Computed values

When the MoW₂Si₆ (001) surface (C222) (film 13.3 angstroms in thickness) is calculated with LDA (remark: doubtful: it includes the strain energy of another functional's geometry), the surface energy σ is 2.31 J/m2.
When the Al₄Co (001) surface (I4/m) (film 3.8 angstroms in thickness) is calculated with PET-OMat-S (machine-learned potential), the surface energy σ is 0.87 J/m2.
When the SnPbSTe (112̄0) surface (R3m) (film 8.8 angstroms in thickness) is calculated with PBE, the surface energy σ is 0.17 J/m2.
We ran PBEsol on the Pb₃Ba (0001) surface (R3̄m) (film 22.9 angstroms in thickness) and found that its surface energy σ is 0.44 J/m2.